Computed values

compound	theory	remark	result
one W atom on free-standing monolayer 1H-MoTe2 with one Te vacancy in the upper face	HSE06+rVV10 on r²SCAN+rVV10 geometries	not checked against measurements; from below, a trap on the path costs more to leave; assumes that the spin changes freely; this method shows no barrier at that structure	barrier to pass through the sheet from where it lands (from below) -0.21 eV
one Cd atom on free-standing monolayer h-BN with a six-atom hole (one ring) whose 6 rim atoms each carry one H	HSE06+rVV10 on r²SCAN+rVV10 geometries	not checked against measurements	barrier to pass through the sheet from where it lands 2.07 eV
lone palladium adatom on suspended monolayer 1H-MoTe$_{2}$ with one oxygen dopant replacing an Te atom of the upper face	HSE06+rVV10 on r²SCAN+rVV10 geometries	not checked against measurements	barrier to pass through the sheet from where it lands (from above) 1.42 eV; barrier to pass through the sheet from where it lands (from below) 1.63 eV
single Ni atom on suspended monolayer h-BN with a B monovacancy, 2% biaxial tension applied	RPBE on r²SCAN+rVV10 geometries	not checked against measurements; leaving the opening costs more	barrier to pass through the sheet from where it lands 0.83 eV
one Ga atom on free-standing graphene with a 555-777 divacancy	rev-vdW-DF2 on r²SCAN+rVV10 geometries	not checked against measurements	barrier to pass through the sheet from where it lands 5.56 eV
Y single atom on pristine 1H-phase WS$_{2}$ monolayer, free-standing	RPBE on r²SCAN+rVV10 geometries	not checked against measurements; assumes that the spin changes freely	barrier to pass through the sheet from where it lands 5.95 eV
one Co atom on free-standing monolayer 1H-NbS2 with two S vacancies, one in each face and as close as they can be	r²SCAN+rVV10 on rev-vdW-DF2 geometries	not checked against measurements; noisy, as this method makes the sheet falsely magnetic	barrier to pass through the sheet from where it lands 1.50 eV
Mn on free-standing 1L h-BN with a V_B whose 3 under-coordinated rim atoms are replaced by O	rev-vdW-DF2 on r²SCAN+rVV10 geometries	not checked against measurements; assumes that the spin changes freely	barrier to pass through the sheet from where it lands 2.16 eV
one rhodium atom on an unsupported 1H-WS$_{2}$ monolayer with two neighbouring sulfur vacancies on the upper side	r²SCAN+rVV10	not checked against measurements	barrier to pass through the sheet from where it lands (from above) 3.90 eV; barrier to pass through the sheet from where it lands (from below) 1.90 eV
lone scandium adatom on suspended monolayer graphene with a carbon monovacancy	r²SCAN+rVV10	not checked against measurements; leaving the opening costs more	barrier to pass through the sheet from where it lands 4.31 eV
isolated K atom on substrate-free 1H-WSe$_{2}$ single layer with two side-by-side through-thickness Se divacancies	rev-vdW-DF2 on r²SCAN+rVV10 geometries	not checked against measurements	barrier to pass through the sheet from where it lands 2.38 eV
single Ti atom on freestanding 1T-ZrS$_{2}$ monolayer with two S vacancies at nearest sites on opposite faces	RPBE on r²SCAN+rVV10 geometries	not checked against measurements; the empty opening is metastable	barrier to pass through the sheet from where it lands 1.66 eV; barrier to pass through the sheet from its deepest site 1.72 eV
single Na atom on freestanding 1T-PtSe$_{2}$ monolayer with two Se vacancies at nearest sites on opposite faces	RPBE on r²SCAN+rVV10 geometries	not checked against measurements	barrier to pass through the sheet from where it lands 1.72 eV
single Sb atom on freestanding 1T-ZrS$_{2}$ monolayer with two S vacancies at nearest sites on opposite faces	HSE06+rVV10 on r²SCAN+rVV10 geometries	not checked against measurements; may not be converged; the empty opening is metastable; leaving the opening costs more	barrier to pass through the sheet from where it lands 1.85 eV
lone Cr atom on a substrate-free h-BN monolayer having a divacancy	rev-vdW-DF2 on r²SCAN+rVV10 geometries	not checked against measurements; leaving the opening costs more	barrier to pass through the sheet from where it lands 0.16 eV
one Fe atom on a free-standing octahedral (1T) TiS$_{2}$ monolayer missing one S atom from its upper face	r²SCAN+rVV10	not checked against measurements	barrier to pass through the sheet from where it lands (from above) 1.28 eV; barrier to pass through the sheet from where it lands (from below) 1.68 eV
one Mo atom on free-standing pristine monolayer InSe	RPBE on r²SCAN+rVV10 geometries	not checked against measurements; the top is a crossing of two electronic states; a trap on the path costs more to leave; the highest hop lies on one face, not in the crossing; assumes that the spin changes freely	barrier to pass through the sheet from where it lands 0.25 eV
single K atom on freestanding 1T-HfS$_{2}$ monolayer with two S vacancies at nearest sites on opposite faces	RPBE on r²SCAN+rVV10 geometries	not checked against measurements	barrier to pass through the sheet from where it lands 2.86 eV
single antimony adatom on an unsupported perfect monolayer of h-BN	r²SCAN+rVV10	not checked against measurements; assumes that the spin changes freely	barrier to pass through the sheet from where it lands 9.95 eV
one magnesium atom on an unsupported 1H-MoSe$_{2}$ monolayer with a pair of selenium vacancies stacked directly above one another in the two faces	rev-vdW-DF2 on r²SCAN+rVV10 geometries	not checked against measurements	barrier to pass through the sheet from where it lands 2.22 eV
one Li atom on free-standing pristine monolayer 1H-WSe$_{2}$, at 4% biaxial tension	rev-vdW-DF2 on r²SCAN+rVV10 geometries	not checked against measurements	barrier to pass through the sheet from where it lands 2.60 eV
one Co atom on a free-standing pristine HfS$_{2}$ monolayer with the octahedral 1T structure	HSE06+rVV10 on r²SCAN+rVV10 geometries	not checked against measurements	barrier to pass through the sheet from where it lands 2.48 eV
isolated Ti atom on free-standing monolayer 1H-MoS$_{2}$ stretched biaxially by 2%, with two closest-spaced S vacancies on opposite faces	rev-vdW-DF2 on r²SCAN+rVV10 geometries	not checked against measurements	barrier to pass through the sheet from where it lands 2.61 eV
system of one F atom and an unsupported graphene layer with one vacant C site	RPBE-D3(0) on r²SCAN+rVV10 geometries	r2SCAN+rVV10 missed the one such barrier measured; only between two bound sites, not for getting free; partly strain, at r2SCAN+rVV10's lattice constant	barrier to pass through the sheet from where it lands 3.30 eV